{"compound": "amorphous indium-zinc oxide (1:5 In:Zn)", "system": "Zn atom (neighbours O at 1.87, 1.89 and 1.89 Å; nearest metal Zn at 2.86 Å; 2.53 Å from the defect) at an O vacancy (charge +2; the missing O was bonded to 1 In and 3 Zn; nearest metals Zn at 2.4 Å, Zn at 2.5 Å, Zn at 2.7 Å, Zn at 3.1 Å and In at 3.1 Å)", "method": "LAK on r2SCAN geometries", "remark": "such values missed their lab check; a learned potential made the glass; includes a lasting rearrangement of the glass", "⁶⁷Zn quadrupolar coupling constant C_Q [MHz]": 57.3, "asymmetry parameter of the nuclear quadrupole interaction": 0.10}
{"compound": "amorphous gallium-zinc oxide (1:5 Ga:Zn)", "system": "Zn atom (bonded to 4 O and 1 H; to 5 O without the defect; 2.09 Å from the defect) at an O vacancy holding one H (charge +1; as H on metal; the missing O was bonded to 1 Ga and 3 Zn; nearest metals Zn at 1.7 Å, Zn at 2.1 Å, Zn at 2.2 Å, Ga at 3.0 Å and Zn at 3.4 Å)", "method": "LAK on r2SCAN geometries", "remark": "such values missed their lab check; a learned potential made the glass", "⁶⁷Zn quadrupolar coupling constant C_Q [MHz]": 17.6}
{"compound": "amorphous Ga-Zn oxide (Ga:Zn = 1:2)", "system": "Zn atom (bonded to 4 O; 3.77 Å from the defect) at an O vacancy with one H 2.8 Å away (charge -1; as H on metal; the missing O was bonded to 3 Ga; the metals nearest to the vacant site are Ga at 1.5 Å, Ga at 1.6 Å, Ga at 2.5 Å, Zn at 3.3 Å and Zn at 3.7 Å)", "method": "LAK on r2SCAN geometries", "remark": "such values missed their lab check; a learned potential made the glass; metals trap two of the electrons, and in HSE06 such forms are almost never as stable as charge +1", "⁶⁷Zn quadrupolar coupling constant C_Q [MHz]": -14.2}
{"compound": "amorphous oxide with a metal composition of In:Ga:Zn = 1:3:6", "system": "Zn atom (bonded to 4 O; 2.11 Å from the defect) at an O vacancy (charge +2; the missing O was bonded to 4 Zn; nearest metals Zn at 2.1 Å, Zn at 2.6 Å, Zn at 2.8 Å, Zn at 2.9 Å and Ga at 3.5 Å)", "method": "HSE06 on r2SCAN geometries", "remark": "such values missed their lab check; a learned potential made the glass", "⁶⁷Zn quadrupolar coupling constant C_Q [MHz]": 30.3}